With r2SCAN+rVV10 with HSE06 band edges, we obtain for 1L α-In₂Se₃ (octahedral In down) contacted by W (110) (remark: the sheet didn't stay whole; this method failed a lab check: a barrier's change between two contacts, against spectra) an electron barrier of 0.0543 eV and a hole barrier of 1.48 eV.

Calculations on Fd-3m ScNi2(100) on P42/mnm SnO2(100) with r2SCAN+rVV10 with HSE06 band edges (remark: this method failed a lab check: a barrier's change between two metals on one substrate) yield an electron barrier of -0.775 eV and a hole barrier of 3.63 eV.

With r2SCAN+rVV10 with HSE06 band edges, we obtain for orthorhombic CsO (011) contacted by orthorhombic Ag₃Sn (100) (remark: this method failed a lab check: a barrier's change between two metals on one substrate) an electron barrier of 2.48 eV and a hole barrier of 0.744 eV.

With r2SCAN+rVV10 with HSE06 band edges, we obtain for monoclinic CaGa₄O₇ (100) contacted by rhombohedral NiS (101̄1) (remark: this method failed a lab check: a barrier's change between two metals on one substrate) an electron barrier of 2.08 eV and a hole barrier of 2.41 eV.

With r2SCAN+rVV10 with HSE06 band edges, we obtain for a Ni (001) coating on rutile-structured TiO₂ (101) an electron barrier of 0.623 eV. Experiment gives Ni on TiO2 (rutile) a Schottky barrier for electrons of 1.1 eV (film, 298 K, effective barrier, thermally grown oxide on Ti, current-voltage).

With r2SCAN+rVV10 with HSE06 band edges, we obtain for Pm-3n Nb3Sn(110) on Ima2 Ca2Al2O5(010) (remark: this method failed a lab check: a barrier's change between two metals on one substrate) an electron barrier of 1.38 eV and a hole barrier of 3.91 eV.

Calculations on monoclinic Sb₂AsS₂ (201̄) contacted by cubic ScS (100) with r2SCAN+rVV10 with HSE06 band edges (remark: this method failed a lab check: a barrier's change between two metals on one substrate) yield an electron barrier of 0.0192 eV and a hole barrier of 0.587 eV.

Calculations on orthorhombic Ba₂ZnSb₂ (010) contacted by C15 MgCu₂ (100) with r2SCAN+rVV10 with HSE06 band edges (remark: this method failed a lab check: a barrier's change between two metals on one substrate) yield an electron barrier of 0.191 eV and a hole barrier of 0.424 eV.

Calculations on orthorhombic Ca₂Ge (001) contacted by monoclinic NbTe₂ (201̄) with r2SCAN+rVV10 with HSE06 band edges (remark: this method failed a lab check: a barrier's change between two metals on one substrate) yield an electron barrier of 0.762 eV and a hole barrier of -0.0675 eV.

Calculations on wurtzite-derived Mg₂PN₃ (100) contacted by δ-Ni₂Si (001) with r2SCAN+rVV10 with HSE06 band edges (remark: this method failed a lab check: a barrier's change between two metals on one substrate) yield an electron barrier of 3.12 eV and a hole barrier of 2.03 eV.

With r2SCAN+rVV10 with HSE06 band edges, we obtain for orthorhombic InS (010) contacted by orthorhombic ZrGe₂ (010) (remark: this method failed a lab check: a barrier's change between two metals on one substrate) an electron barrier of 0.949 eV and a hole barrier of 0.939 eV.

Calculations on Ti₅Si₃/CdZnTe₂ (001) with r2SCAN with HSE06 band edges (remark: this method failed a lab check: a barrier's change between two contacts on one III–V crystal; this method failed a lab check: a barrier's change between two nitrides or other such compounds on Si or Ge) yield an electron barrier of 0.954 eV and a hole barrier of 0.523 eV.

With r2SCAN with HSE06 band edges, we obtain for Rh/In₂AsP (001) (remark: this method failed a lab check: a barrier's change between two contacts on one III–V crystal; this method failed a lab check: a barrier's change between two nitrides or other such compounds on Si or Ge) an electron barrier of -0.124 eV and a hole barrier of 0.874 eV.

Calculations on zinc-blende AlSb (110) contacted by bcc V (110) with r2SCAN+rVV10 with HSE06 band edges (remark: this method failed a lab check: a barrier's change between two metals on one substrate) yield an electron barrier of 0.735 eV and a hole barrier of 0.819 eV.

With r2SCAN+rVV10 with HSE06 band edges, we obtain for rhombohedral InSe (0001) contacted by trigonal ZrTe₂ (0001) (remark: this method failed a lab check: a barrier's change between two metals on one substrate) an electron barrier of 0.529 eV and a hole barrier of 0.595 eV.

Calculations on Cd/Ge (100) with r2SCAN with HSE06 band edges yield an electron barrier of 0.715 eV and a hole barrier of -0.0621 eV.

Calculations on hexagonal BN (0001) contacted by fluorite-type PtIn₂ (111) with r2SCAN+rVV10 with HSE06 band edges (remark: this method failed a lab check: a barrier's change between two metals on one substrate) yield an electron barrier of 2.49 eV and a hole barrier of 3.02 eV.

With r2SCAN+rVV10 with HSE06 band edges, we obtain for Fm-3m Au(100) on Fm-3m MgSe(100) (remark: this method failed a lab check: a barrier's change between two metals on one substrate) an electron barrier of 0.936 eV and a hole barrier of 1.60 eV.

Calculations on orthorhombic Zn₂SnO₄ (010) [spinel (110)] contacted by orthorhombic YGe (010) with r2SCAN+rVV10 with HSE06 band edges (remark: this method failed a lab check: a barrier's change between two metals on one substrate) yield an electron barrier of -0.0956 eV and a hole barrier of 2.91 eV.

Calculations on P63/mmc Nb2GaC(0001) on P2/c YTaO4(001) with r2SCAN+rVV10 with HSE06 band edges (remark: this method failed a lab check: a barrier's change between two metals on one substrate) yield an electron barrier of 1.04 eV and a hole barrier of 4.59 eV.

Calculations on P63/mmc NiAs(10-11) on C2/m As2Te3(201), fit 2 with r2SCAN+rVV10 with HSE06 band edges (remark: this method failed a lab check: a barrier's change between two metals on one substrate) yield an electron barrier of 0.258 eV and a hole barrier of 0.407 eV.

With r2SCAN+rVV10 with HSE06 band edges, we obtain for tetragonal LaOF (101) contacted by cubic TiN (100), lattice match 2 (remark: this method failed a lab check: a barrier's change between two metals on one substrate) an electron barrier of 2.03 eV and a hole barrier of 4.37 eV.

With r2SCAN+rVV10 with HSE06 band edges, we obtain for TiO₂ (100) [P4₂/mnm] contacted by hexagonal WN (101̄0) (remark: this method failed a lab check: a barrier's change between two metals on one substrate) an electron barrier of 0.498 eV and a hole barrier of 2.88 eV.

Calculations on a Co (0001) coating on anatase-structured TiO₂ (001) with r2SCAN+rVV10 with HSE06 band edges yield an electron barrier of 0.328 eV.

Calculations on an In (101) coating on Ta₂O₅ (110) with r2SCAN+rVV10 with HSE06 band edges yield an electron barrier of 1.32 eV.

With r2SCAN+rVV10 with HSE06 band edges, we obtain for cubic Dy₂O₃ (110) contacted by bcc Ta (110) (remark: this method failed a lab check: a barrier's change between two metals on one substrate; 4f levels left out) an electron barrier of 1.16 eV and a hole barrier of 4.34 eV.

With r2SCAN+rVV10 with HSE06 band edges, we obtain for rhombohedral CuGaO₂ (011̄2) contacted by fcc Al (100) (remark: this method failed a lab check: a barrier's change between two metals on one substrate) an electron barrier of 0.608 eV and a hole barrier of 1.83 eV.

With r2SCAN+rVV10 with HSE06 band edges, we obtain for a V (110) coating on baddeleyite-structured ZrO₂ (1̄11) an electron barrier of 1.31 eV.

Calculations on P63/mmc C(0001) on C2/c Nb2O5(001) with r2SCAN+rVV10 with HSE06 band edges (remark: this method failed a lab check: a barrier's change between two metals on one substrate) yield an electron barrier of 0.330 eV and a hole barrier of 3.78 eV.

Calculations on cubic C (100) contacted by tetragonal Ta₂Se (001) with r2SCAN+rVV10 with HSE06 band edges (remark: this method failed a lab check: a barrier's change between two metals on one substrate) yield an electron barrier of 3.76 eV and a hole barrier of 1.54 eV.

With r2SCAN+rVV10 with HSE06 band edges, we obtain for orthorhombic Cs₂S₃ (110) contacted by cubic TiN (100) (remark: this method failed a lab check: a barrier's change between two metals on one substrate) an electron barrier of 0.455 eV and a hole barrier of 1.96 eV.

Calculations on rhombohedral ZnSnF₆ (011̄2) contacted by tetragonal TaO₂ (101), lattice match 2 with r2SCAN+rVV10 with HSE06 band edges (remark: this method failed a lab check: a barrier's change between two metals on one substrate) yield an electron barrier of 1.15 eV and a hole barrier of 5.18 eV.